First-principles data

Q: What does B3LYP-D4/C-PCM with 12 explicit outer waters give for aqueous [VOF2(OH)(H2O)2] (octahedral, singlet) (remark: a species may have a lower form)?
A: The average vanadium–fluorine bond length is 1.849 Å, the V–oxo bond length (avg.) is 1.575 Å, the mean V–OH bond distance is 1.755 Å, the average V–Ow bond distance is 2.248 Å, the number of hydrogen bonds accepted from the solute by outer-shell water molecules is 5 and the number of solute–outer water hydrogen bonds with the solute as acceptor is 5.

Q: What does B3LYP-D4/C-PCM with 12 explicit outer waters give for [VF7]2- (solvent: water) (pentagonal bipyramidal, S = 0)?
A: The average vanadium–fluorine bond length is 1.865 Å, the number of hydrogen bonds accepted from the solute by outer-shell water molecules is 0.00 and the number of solute–outer water hydrogen bonds with the solute as acceptor is 6.